Computed values

gaseous MoOBr, name: bromooxomolybdenum by ωB97M-V//ωB97X-D3(BJ) (remark: a ground state's spin is unsure) => change in the anion's energy on relaxing from the neutral's geometry -0.04 eV
gaseous ZnEt2(SMe2)⁻, doublet, in loosely held pieces, anion of: (dimethyl sulfide)diethylzinc by ωB97X-D3(BJ) (remark: more diffuse functions might bind the anion more; the ion is at best metastable) => Hirshfeld charge on the Zn atom 0.02 e, Hirshfeld spin population on the Zn atom 0.61
(111)-oriented cubic RuSi surface [#221], outer planes as cut: Ru/Si/Ru/Si at depths of 0.0/0.8/1.7/2.5 Å by optB88-vdW//rev-vdW-DF2 (remark: not checked against measurements) => work function 4.74 eV
amorphous Al2O3/amorphous SiO2 heterostructure, O atom (bonded to 4 Al at 1.80 to 2.13 Å; 2.4 Å into the amorphous Al2O3 from the interface) in a stack by HSE06 (remark: one small model of the interface) => intrinsic-atomic-orbital (IAO) charge of O (ground state) -0.86 e
gaseous TiF2Cl, name: chlorodifluorotitanium by ωB97M-V//ωB97X-D3(BJ) => vertical ionization energy 9.73 eV
cubic ZnTe [#216], interstitial Frank partial, Burgers vector 1/3⟨111⟩, line along ⟨110⟩, fault plane (111), lowest core structure found, dipole array with cores 22 Å apart by dielectric-dependent r²SCAN hybrid on r²SCAN geometries (remark: the same calculation in HSE06 missed its lab check) => highest filled level above the bulk valence band (over both cores, with a bulk gap of 2.5 eV) 0.47 eV, lowest empty level above the bulk valence band (over both cores, with a bulk gap of 2.5 eV) 1.95 eV
gas-phase dissociative electron attachment e⁻ + GaF3(SMe2) → GaF2(SMe2) + F⁻ by ωB97M-V//ωB97X-D3(BJ) (remark: not checked against measurements) => thermochemical threshold energy at 0 K 2.15 eV
oxidative addition reaction IrH(CO)3 + HCl → IrH2Cl(CO)3 in the gas phase by CCSD(T)//ωB97X-D3(BJ) (remark: the same calculation in ωB97M-V missed its lab check on activation energies; its basis overbinds saddles with such heavy atoms, so the barrier is probably too low) => activation enthalpy at 298 K (from separated reactants, singlet path) 39.1 kJ/mol
bare ruthenium(0001), reaction Ru(dmbd)(CO)3 → Ru(dmbd)(CO)2* + CO* (Ru(dmbd)(CO)3 = tricarbonyl(2,3-dimethylbutadiene)ruthenium) at a full inhibitor layer of pyridine (bound by pyridine → pyridine*; 2.5 per nm²), less one molecule per cell,, 1.57 nm² cell by optB88-vdW//r²SCAN+rVV10 (remark: not checked against measurements; an unconfirmed saddle) => transition-state energy (relative to the separated reactants) -3.10 eV, activation barrier (from the adsorbed state) 0.02 eV
O3 adsorbed on monolayer WSe2 (freestanding), coverage 0.66 per nm², intact by rev-vdW-DF2//r²SCAN+rVV10 (remark: not checked against measurements; the gap nearly closes, so it's sensitive to the cell and method) => adsorption energy (negative if bound) -0.34 eV
[Co(H2O)6]³⁺ + C2H3N3 ⇌ [Co(C2H3N3)(H2O)5]³⁺ + H2O in water, ligand, in any protonation state: 1,2,4-triazole by ωB97M-V/SMD//B3LYP-D4 with no outer waters (remark: this method missed its lab check; the method's mean absolute error on like measurements is 8.1 log units) => log10 of the binding constant at 25 °C 7.4, standard Gibbs energy of reaction at 25 °C -42.5 kJ/mol
GaMe3 adsorbed on GaN(0001), with OH on three in four of the top Ga atoms and H2O on the rest, coverage 0.95 per nm², intact by rev-vdW-DF2//r²SCAN+rVV10 (remark: not checked against measurements; the slab has an unscreened polarization field; the surface is metastable, as it has a lower form; a bond of the surface opens) => adsorption energy (negative if bound) -0.66 eV
cubic BAs [F-43m], Mg on B's site, charge -1, no free-carrier scattering, 1e20 defects/cm³ by PBEsol (partly with r²SCAN force constants) + T-matrix and Boltzmann transport (remark: the same calculation in r2SCAN missed its lab check on dopants that give free carriers) => reduction of the lattice thermal conductivity at 300 K 90 %, added thermal resistivity at 300 K 7.1 m K/kW
Ta(NMe2)5 adsorbed on β-Si3N4(0001) with 6.0 F and 6.0 NH per nm², coverage 0.67 per nm², intact by r²SCAN+rVV10 (remark: not checked against measurements) => adsorption energy (negative if bound) -0.74 eV
gaseous BF2(OH2)⁻, singlet, in loosely held pieces, anion of: aquadifluoroboron by ωB97X-D3(BJ) => Hirshfeld charge on the B atom -0.18 e, Hirshfeld charge on each F atom -0.28 e
the gas-phase reaction W(nPr)Cl5 → WCl5 + nPr by a collision-limit estimate on r²SCAN-D4//PBE0-D3(BJ) (remark: not checked against measurements; spin-orbit coupling is treated only roughly; at the collision or kT/h limit) => log10 of an upper bound on the high-pressure rate constant in s⁻¹ (400 °C) 13.1
TiF adsorbed on the Si-terminated C54 TiSi2(111) surface by rev-vdW-DF2 (remark: this method missed its lab check) => formation energy (against Ti(s), HF(g) and H2(g)) -2.38 eV
cubic Ag [#225], step running along the [1-10] direction on the (110) facet, unreconstructed, one layer high, from the vicinal (7 7 -1) surface with terraces 14.2 Å wide, for the Ag atom with 9 neighbours within 3.44 Å by PBEsol => outward displacement from the bulk site (normal to the vicinal surface) 0.00 Å, mean change in its bond lengths from the bulk -0.6 %, centre of its occupied d states (relative to the Fermi level) -4.15 eV
oxidative addition reaction CuCl + CH3OH → CuH(CH3O)Cl in the gas phase by transition-state theory with Eckart tunneling on CCSD(T)//ωB97X-D3(BJ) (remark: the same calculation in ωB97M-V missed its lab check on rates; needs a change of spin, so may be far slower; may be far slower at low pressure; the pair may be trapped as a complex; a path in another spin may be far faster; its basis overbinds saddles with such heavy atoms, so the barrier is probably too low) => log10 of the rate constant in cm³ molecule⁻¹ s⁻¹ (100 °C, triplet path, high-pressure limit) -50.2, log10 of the rate constant in cm³ molecule⁻¹ s⁻¹ (200 °C, triplet path, high-pressure limit) -42.3, log10 of the rate constant in cm³ molecule⁻¹ s⁻¹ (300 °C, triplet path, high-pressure limit) -37.0, log10 of the rate constant in cm³ molecule⁻¹ s⁻¹ (400 °C, triplet path, high-pressure limit) -33.3
ferroelectric Pca2_1 Hf0.5Zr0.5O2(001) film sandwiched between Ti-terminated TiN(111) electrodes under short-circuit conditions, 8 cation planes thick, ordered alloy, rock-salt TiN strained to fit the film, abrupt single-domain model, polarization counted from cubic fluorite, with 1 O removed for each outermost cation at its top interface, at the bottom electrode by LDA on r²SCAN+rVV10 geometries (remark: the same calculation in r2SCAN+rVV10 missed its lab check; a band edge is near the Fermi level in r2SCAN+rVV10, so carriers may spill into the film; includes any change in the interface's bonding) => change in the electron barrier on polarization switching (pointing away from the electrode minus toward it) 0.24 eV
o-Hf0.25Zr0.75O2 (Pca2₁, polar) with 4.69% of O sites vacant and uncompensated, stress-free, one quasi-random Zr24Hf8O61 cell, uniform polarization reversal with oxygen crossing the cation planes, through Pbcm by HSE06 on r²SCAN+rVV10 geometries (remark: not checked against measurements) => switching barrier 146.9 meV per formula unit
a-Al2O3 with F coverage of 7.2 nm⁻², Cl atom (bonded to Si) of intact adsorbed SiH2Cl2, coverage 0.90 per nm² by r²SCAN ΔSCF on r²SCAN+rVV10 geometries (remark: its lab check passed, but had no case like this; one small patch, and a learned potential made the glass; the surface is metastable, as it has a lower form) => core-level Cl 2p3/2 binding energy (from the vacuum level of the adsorbate-free surface, calibrated to one measured line) 206.57 eV
Ir(111) with 1.0 O/nm² on the terrace, etch step *IrO2 + *O → IrO3(g) (the Ir is an adatom, and takes O from the terrace), 1.02 nm² cell by r²SCAN+rVV10 (remark: not checked against measurements; a higher saddle may lie on the way) => activation barrier 1.09 eV, reverse barrier (from the adsorbed products) 0.12 eV
an O vacancy in a stack of amorphous SiO2 between Mo(110) electrodes with 1.8 more O per nm², 1.6 Å from the electrode's outer plane at interface 2, at a site bonded to 3 Mo + 1 Si, 8.9×10¹³ per cm² by r²SCAN (remark: one site in one model; only metastable here; includes a wider rearrangement of the stack; not checked against measurements) => formation energy at the electrode's Fermi level (against O2 molecules) 4.48 eV, scavenging energy to move this site's O into the electrode (negative if favourable) (between the electrode's inner atoms) 3.52 eV
Σ99 (557)[1-10] symmetric tilt grain boundary in diamond-cubic C by PBEsol (remark: not checked against measurements; a lower structure may exist) => grain boundary energy 2.552 J/m²
aluminum in place of iridium at an asymmetric 52.2° Σ75 (3 -4 0)/(2 -11 10) grain boundary in IrAl with the CsCl structure, lowest arrangement found, 5.95 antisite atoms per nm² by PBEsol + Landauer transport (remark: the same calculation in r2SCAN missed its lab check on pure metals' clean boundaries; a lower structure may exist; may not be converged) => specific resistance 13.5 fΩ m², mean electron reflection probability 81.5 %, Landauer conductance per area 0.06024 ×10¹⁵ S/m²
SiH2Cl2 on bare wurtzite-structured ZnO(10-10), coverage 0.75 per nm², intact by ωB97M-V//r²SCAN+rVV10 (remark: not checked against measurements; partly dissociated, with a bond stretched by over 18%; a bond of the surface opens) => adsorption energy (negative if bound) -2.82 eV
the reaction SiC* → C* + Si* on Si-terminated TaSi2(10-12) by RPBE//rev-vdW-DF2 (remark: not checked against measurements; the surface itself rearranges) => reaction energy (each species adsorbed separately) 0.92 eV
wurtzite Al0.75Sc0.25N doped with 8.33% La on the cation sites, (0001) film at +2% biaxial strain, one quasi-random Al32Sc12La4N48 cell by PBEsol (remark: the same calculation in r2SCAN+rVV10 missed its lab check) => optical permittivity perpendicular to c 5.81, optical permittivity along c 6.03
free-standing (010) slab of polar orthorhombic (Pca21) ZrO2 with 6 cation layers, polar axis c, 2×1 cell, bare by r²SCAN+rVV10 (remark: not checked against measurements) => mean bond length of O bound to 2 cations (at the surface) 1.97 Å, mean Bader charge of O bound to 2 cations (at the surface) -1.22 e, mean bond length of O bound to 3 cations (at the surface) 2.13 Å, mean Bader charge of O bound to 3 cations (at the surface) -1.35 e, mean bond length of O bound to 4 cations (at the surface) 2.24 Å, mean Bader charge of O bound to 4 cations (at the surface) -1.38 e
SiMe3(NMe2) adsorbed on 4H-SiC(0001), with one H on each top Si atom, coverage 1.02 per nm², intact by r²SCAN+rVV10 => net Bader charge on the adsorbate -0.01 e, vacuum level shift on adsorption -0.15 eV
free-standing (111) slab of polar orthorhombic (Pca21) Hf0.5Zr0.5O2 with 5 cation layers, polar axis c, Hf and Zr in alternate planes, with 1 HCl taken up on each face per 45 Å² cell by r²SCAN+rVV10 (remark: not checked against measurements; includes the effect of the field from its faces' net charge) => excess energy per surface area (mean of both faces, relative to the crystal and free HCl at 0 K) 0.960 J/m², energy relative to the bulk monoclinic (P21/c) phase and free HCl at 0 K 310.5 meV per cation, energy change from the bare film (per HCl taken up, negative if favorable) -1.991 eV